Simulation summary

Calculations on a V(O)-La(Zr) pair in monoclinic O₂Zr (charge -2, spin 1/2, on the O site with 3 Zr at a mean 2.09 Å, about C1 symmetry, nucleus: Zr with 7 O at 2.11 to 2.26 Å, 3.27 Å from the atom with the most spin) with DD-PBE0 on HSE06 geometries (remark: hardly checked against measurements for such a metal; the orbital term is left out, and may be large; the isotropic part lacks core polarization) yield a Zr-91 spin-dipolar hyperfine constant A_dip (A∥ = A_iso + 2A_dip) of -6.11 MHz.
With LAK ΔSCF on r2SCAN geometries, we obtain for an In atom (neighbours O at 2.09, 2.10, 2.11, 2.14, 2.19 and 2.63 Å; nearest metal In at 3.22 Å; 3.15 Å from the defect) at interstitial H (charge +1; as a hydroxyl; nearest metals Ga at 2.5 Å, In at 2.5 Å, In at 2.6 Å, In at 2.6 Å and In at 3.1 Å) in amorphous In-Ga mixed oxide with a molar In-to-Ga ratio of 3:1 (remark: not checked against measurements; a learned potential made the glass; without the cell's charged background, about 0.2 eV higher per unit of positive charge) a core-electron binding energy shift ΔCEBE of In 3d from the In mean in the defect-free film of 0.04 eV.
With r2SCAN ΔSCF on r2SCAN+rVV10 geometries, we obtain for an F atom (in F5Mo; bonded to Mo, and to W of the surface; one of 2 alike) of reacted MoF6 (split into F5Mo (on O and W) and F (on W)) on W(110), with half a layer of O in threefold hollows (2×1) (coverage 0.88 per nm²) (remark: not checked against measurements; other products may be lower) a F 1s binding energy shift relative to F bonded to Mo in gas-phase MoF₆ (work function of the adsorbate-free surface added) of -3.55 eV, a F 1s BE shift, initial-state part (adsorbate-free surface WF added, reference: F bonded to Mo in gas-phase MoF₆) of -0.96 eV and an electronic relaxation part of the work-function-corrected fluorine 1s XPS shift vs. F attached to Mo in MoF₆ vapour (Φ of the adsorbate-free surface added) of -2.59 eV.
Calculations on Ag migration by the vacancy mechanism in NbSi2 in P6222 (on Si's site, paired with a vacancy of Si) with r²SCAN (remark: this method missed its lab check) yield an activation energy of diffusion at a fixed vacancy concentration of 0.74 eV.